Task: estimate the r2SCAN result for GaSrS3 [No. 5].
Answer: ρ_calc 3.52 g/cm³ and atomisation energy per atom 4.09 eV/atom

Q: What does r2SCAN+rVV10 give for Mg2SnMoSe6 [P21/m]?
A: The ρ_calc is 5.41 g/cm³, the decomposition energy ΔE_d (compound minus competing phases) is 88 meV per atom, the atomisation energy per atom is 3.79 eV/atom and the total DOS at the Fermi energy is 0.21 per eV per atom.

Task: estimate the r2SCAN result for Cu5NbO4 [P-1].
Answer: ρ_calc 6.19 g/cm³, decomposition energy ΔE_d (compound minus competing phases) 75 meV per atom, atomisation energy per atom 4.89 eV/atom and total DOS at the Fermi energy 0.02 per eV per atom

Task: estimate the r2SCAN+rVV10 result for rock salt manganese monosulfide.
Answer: ρ_calc 4.24 g/cm³ and atomisation energy per atom 4.36 eV/atom
Experiment gives MnS (Fm-3m) a density of 4.054 g/cm³ (alabandite) and a cohesive energy of 4.03 eV per atom.

Q: What does r2SCAN+U give for Ga2Ni2O5 [No. 51]?
A: The ρ_calc is 6.22 g/cm³ and the decomposition energy ΔE_d (compound minus competing phases) is 30 meV per atom.

Q: What does r2SCAN give for YZn2MoO6 [Pc]?
A: The ρ_calc is 5.66 g/cm³, the decomposition energy ΔE_d (compound minus competing phases) is 63 meV per atom and the atomisation energy per atom is 5.33 eV/atom.

Q: What does r2SCAN+rVV10 give for PtSmGeBr7 [No. 11]?
A: The ρ_calc is 5.23 g/cm³ and the decomposition energy ΔE_d (compound minus competing phases) is 44 meV per atom.

Q: What does r2SCAN give for Zn7W3O13 [P1] (no spin)?
A: The ρ_calc is 7.25 g/cm³ and the atomisation energy per atom is 4.80 eV/atom.

Task: estimate the r2SCAN result for Ta2MgO5 [No. 12].
Answer: ρ_calc 7.39 g/cm³, decomposition energy ΔE_d (compound minus competing phases) 183 meV per atom and atomisation energy per atom 6.77 eV/atom

Q: What does r2SCAN give for V2PdAu2 [C2/m]?
A: The ρ_calc is 12.68 g/cm³, the decomposition energy ΔE_d (compound minus competing phases) is 32 meV per atom, the atomisation energy per atom is 4.24 eV/atom and the total DOS at the Fermi energy is 0.48 per eV per atom.

Q: What does r2SCAN give for manganese monoboride (MnB) [No. 141]?
A: The ρ_calc is 6.50 g/cm³, the decomposition energy ΔE_d (compound minus competing phases) is 12 meV per atom, the atomisation energy per atom is 5.17 eV/atom and the total DOS at the Fermi energy is 0.29 per eV per atom.
Experiment gives MnB (Pnma) a density of 6.12 g/cm³ (288 K).

Q: What does r2SCAN+rVV10 give for In2GeTe4 [P-3m1]?
A: The ρ_calc is 5.60 g/cm³, the decomposition energy ΔE_d (compound minus competing phases) is 56 meV per atom and the atomisation energy per atom is 3.04 eV/atom.

Task: estimate the r2SCAN result for Ta3InN6 [No. 38] (spin-paired calculation).
Answer: ρ_calc 9.11 g/cm³ and atomisation energy per atom 6.49 eV/atom

Q: What does r2SCAN+rVV10 give for Sn3Al2N4 [No. 6]?
A: The ρ_calc is 5.67 g/cm³, the decomposition energy ΔE_d (compound minus competing phases) is 191 meV per atom, the atomisation energy per atom is 4.68 eV/atom and the total DOS at the Fermi energy is 0.06 per eV per atom.

Task: estimate the r2SCAN result for Sn2W3 [No. 51].
Answer: ρ_calc 11.23 g/cm³, decomposition energy ΔE_d (compound minus competing phases) 89 meV per atom, atomisation energy per atom 6.00 eV/atom and total DOS at the Fermi energy 0.31 per eV per atom

Task: estimate the r2SCAN result for Mo4AlN5 [No. 63].
Answer: ρ_calc 8.12 g/cm³, decomposition energy ΔE_d (compound minus competing phases) 307 meV per atom, atomisation energy per atom 5.46 eV/atom and total DOS at the Fermi energy 0.40 per eV per atom

Q: What does r2SCAN give for OsCs3O4 [No. 139]?
A: The ρ_calc is 5.85 g/cm³, the decomposition energy ΔE_d (compound minus competing phases) is -12 meV per atom and the atomisation energy per atom is 4.17 eV/atom.

Task: estimate the r2SCAN result for NiB8 [No. 12].
Answer: ρ_calc 3.55 g/cm³, decomposition energy ΔE_d (compound minus competing phases) 86 meV per atom, atomisation energy per atom 5.99 eV/atom and total DOS at the Fermi energy 0.10 per eV per atom

Task: estimate the r2SCAN+rVV10 result for CoCs2Br4 [No. 62].
Answer: ρ_calc 4.19 g/cm³, decomposition energy ΔE_d (compound minus competing phases) -11 meV per atom and atomisation energy per atom 3.28 eV/atom

Q: What does r2SCAN+rVV10 give for Nb2RhO7 [No. 52]?
A: The ρ_calc is 5.81 g/cm³, the decomposition energy ΔE_d (compound minus competing phases) is 84 meV per atom, the atomisation energy per atom is 6.20 eV/atom and the total DOS at the Fermi energy is 0.15 per eV per atom.

Task: estimate the r2SCAN result for WIn2SrTe6 [No. 1].
Answer: ρ_calc 5.99 g/cm³, decomposition energy ΔE_d (compound minus competing phases) 65 meV per atom, atomisation energy per atom 3.43 eV/atom and total DOS at the Fermi energy 0.13 per eV per atom

Task: estimate the r2SCAN+rVV10 result for titanium triselenide (TiSe3) [No. 11] (spin-paired calculation).
Answer: ρ_calc 5.44 g/cm³ and atomisation energy per atom 4.22 eV/atom

Q: What does r2SCAN give for Ni2CuSr4LiN4 [No. 65] (spin-paired calculation)?
A: The ρ_calc is 4.78 g/cm³ and the total DOS at the Fermi energy is 1.054 per eV per atom.

Q: What does r2SCAN give for ScBeON [No. 156]?
A: The ρ_calc is 3.63 g/cm³, the decomposition energy ΔE_d (compound minus competing phases) is 204 meV per atom and the atomisation energy per atom is 6.24 eV/atom.

Task: estimate the r2SCAN+rVV10 result for AcMgAgBiAs [P3m1].
Answer: ρ_calc 7.62 g/cm³, decomposition energy ΔE_d (compound minus competing phases) 60 meV per atom and atomisation energy per atom 3.68 eV/atom

Q: What does r2SCAN+rVV10 give for Sn2OS3 [No. 186]?
A: The ρ_calc is 4.83 g/cm³, the decomposition energy ΔE_d (compound minus competing phases) is 178 meV per atom and the atomisation energy per atom is 3.87 eV/atom.

Task: estimate the r2SCAN result for Be2Co [No. 139].
Answer: ρ_calc 5.13 g/cm³, decomposition energy ΔE_d (compound minus competing phases) 27 meV per atom, atomisation energy per atom 4.29 eV/atom and total DOS at the Fermi energy 0.28 per eV per atom

Q: What does r2SCAN give for GaSi5 [Cmc21]?
A: The ρ_calc is 2.88 g/cm³, the decomposition energy ΔE_d (compound minus competing phases) is 23 meV per atom, the atomisation energy per atom is 4.34 eV/atom and the total DOS at the Fermi energy is 0.07 per eV per atom.

Q: What does r2SCAN+rVV10 give for Te2S3 [P1]?
A: The ρ_calc is 3.92 g/cm³, the decomposition energy ΔE_d (compound minus competing phases) is 20 meV per atom and the atomisation energy per atom is 2.83 eV/atom.

Q: What does r2SCAN+rVV10 give for Mn2GeSe5 [Pm]?
A: The ρ_calc is 5.57 g/cm³, the decomposition energy ΔE_d (compound minus competing phases) is 53 meV per atom, the atomisation energy per atom is 3.61 eV/atom and the total DOS at the Fermi energy is 0.25 per eV per atom.

Task: estimate the r2SCAN result for Mn11V3Nb4 [No. 123].
Answer: ρ_calc 6.98 g/cm³, atomisation energy per atom 4.25 eV/atom and total DOS at the Fermi energy 0.47 per eV per atom

Q: What does r2SCAN give for V2ZnSn2 [P3m1]?
A: The ρ_calc is 6.97 g/cm³, the decomposition energy ΔE_d (compound minus competing phases) is 44 meV per atom, the atomisation energy per atom is 3.54 eV/atom and the total DOS at the Fermi energy is 0.41 per eV per atom.